Calculated properties

Crystal & Symmetry & Functional & V/N [A^3/atom] \\
\hline
MnTiWO₆ & P3̄1c, trigonal & r2SCAN+U & 11 \\